Simulation summary

crystal; theory; result
H hopping along O-Si⁴⁺-O in amorphous SiO2, model E (around 31: Si-O-Si 120° and 120°) with charge -1; PET-MAD (a learned potential); "formation energy E_f with respect to the atom in crystalline silicon and a host of the same charge -0.776 eV; energy barrier for the hop 0.975 eV"
-2.4%-strained Si(111)/SiO2 interface model A with F migrating across site 22 on the Si³⁺–O–Si⁴⁺ path (θ(Si–O–Si) = 141°, total charge -1); PET-MAD (a learned potential); "formation energy E_f with respect to the atom in crystalline silicon and a host of the same charge -1.58 eV; energy barrier for the hop 2.72 eV"
B hopping along Si³⁺-O-Si⁴⁺ at a Si(001)/SiO2 interface, model B (across 1: Si-O-Si 123°) with charge +1; HSE; "formation energy E_f with respect to the atom in crystalline silicon and a host of the same charge 1.60 eV; energy difference for the hop (final minus initial) -0.854 eV"
Li hopping along O-Si⁴⁺-O at a Si(001)/SiO2 interface, model B (around 22: Si-O-Si 150° and 152°) with charge +1; PET-MAD (a learned potential); "formation energy E_f with respect to the atom in crystalline silicon and a host of the same charge -0.7 eV; energy barrier for the hop 0.168 eV"